Sb (Pm-3m, no. 221) by PBEsol+SOC → density of states within about 0.2 eV of the Fermi energy 0.513 states/eV per atom, mean carrier speed at the Fermi energy 15.01 10⁵ m/s
ZrTaPt8 (Cmmm, no. 65), on the lattice of ZrTaAu8 by r2SCAN meta-GGA → density of states within about 0.2 eV of the Fermi energy 1.438 states/eV per atom
2H-TaSe2 (P63/mmc, no. 194) by r2SCAN+D3(BJ) → density of states within about 0.2 eV of the Fermi energy 0.782 states/eV per atom
TaMo2B2 (P4/mbm, no. 127), +2.4% biaxial strain in the (001) plane by LDA (VWN) → density of states within about 0.2 eV of the Fermi energy 0.575 states/eV per atom
CuSe (I4/m, no. 87), on the lattice of AuSe by DFT-LDA → density of states within about 0.2 eV of the Fermi energy 0.493 states/eV per atom
RhAgNiAl5 (P3m1) by WC → density of states within about 0.2 eV of the Fermi energy 0.245 states/eV per atom
Ta3Cu5 (P4/mmm, no. 123), +1.6% biaxial strain in the (001) plane by r2SCAN meta-GGA → density of states within about 0.2 eV of the Fermi energy 0.882 states/eV per atom, mean in-plane stress σ∥ (positive = tensile) 2.268 GPa
Ta2WB6 (R-3m), -2% uniaxial strain along [11-20] by vdW-DF-C09 → density of states within about 0.2 eV of the Fermi energy 0.347 states/eV per atom
FeAuBi4 (P2/m, no. 10) by BEEF-vdW → density of states within about 0.2 eV of the Fermi energy 0.652 states/eV per atom, spin polarisation in the vicinity of the Fermi level -22.66 %, largest atomic spin magnetic moment 2.053 μ_B
Ir2NbGe2 (I4/mmm, no. 139), on the lattice of Co2NbGe2 by r2SCAN meta-GGA → density of states within about 0.2 eV of the Fermi energy 0.404 states/eV per atom
Cu5Ag4 (I4/m) by MS-PBEl → density of states within about 0.2 eV of the Fermi energy 0.317 states/eV per atom
CaYB2S6 (R-3, no. 148) by GGA-PBEsol (remark: doubtful: the average over energy may be far from the value at the Fermi level itself, and can even change the other way) → density of states within about 0.2 eV of the Fermi energy 0.685 states/eV per atom
SrAg4Zn (P-6m2, no. 187), +1% biaxial strain in the (0001) plane by r2SCAN meta-GGA (remark: doubtful) → density of states within about 0.2 eV of the Fermi energy 0.419 states/eV per atom
TiMnCo6 (P4/mmm, no. 123) by v2-sregTM → density of states within about 0.2 eV of the Fermi energy 1.148 states/eV per atom, spin polarisation in the vicinity of the Fermi level -20.95 %, largest atomic spin magnetic moment 1.078 μ_B
ZrNb5Ir2 (P-4m2, no. 115) by N12 → density of states within about 0.2 eV of the Fermi energy 0.637 states/eV per atom
FePd3 (I4/mmm, no. 139) by DFT-LDA → density of states within about 0.2 eV of the Fermi energy 0.792 states/eV per atom, mean carrier speed at the Fermi energy 2.966 10⁵ m/s, spin polarisation in the vicinity of the Fermi level -38.70 %, Voigt–Reuss–Hill shear modulus 79.37 GPa, E_VRH 212.6 GPa, C11 274.0 GPa